DFT results

[r²SCAN] baddeleyite-type hafnium dioxide, N_O-Ta_Hf associate, defect charge 0, O site with CN = 4, host d(O–Hf) = 2.14–2.25 Å: average Bader charge of 2 O atoms 2.2 Å from the defect center (lower-valued of 2 types at that distance) = -1.33 e, Bader charge of one O atom 2.2 Å from the defect center (higher value of the 2 types at that distance) = -1.26 e, q_Bader(O) for one atom 2.6 Å from the defect center = -1.26 e, q_Bader(Hf) for one atom 2.6 Å from the defect center = 2.61 e, q_Bader(O) for one atom 2.7 Å from the defect center = -1.33 e, q_Bader(Hf) for one atom 2.7 Å from the defect center = 2.62 e
[r2SCAN on r2SCAN+rVV10 geometries] SiO₂(101) (α-cristobalite, 4.9 Cl nm⁻²), O atom (in O3; bonded to O, and to Cl of the surface) of reacted O3 (turned into ClO3 (with Cl from the slab, on Si)), at a coverage of 0.61/nm² (remark: other products may be lower; less sure, as electrons probably drifted into a level that the hole pulls down): Bader charge of O with the core hole (hole charge included) = -0.06 e, extra electrons in the adsorbate's Bader volumes with the core hole relative to the ground state (overestimate of charge transfer) = 0.58
[r²SCAN] monoclinic zirconium oxide in P2₁/c, No. 14, Ge_Zr-Ge_Zr associate, q = 0: q_Bader(O) for one atom 4.5 Å from the defect center = -1.30 e, q_Bader(Zr) for one atom 5.4 Å from the defect center = 2.68 e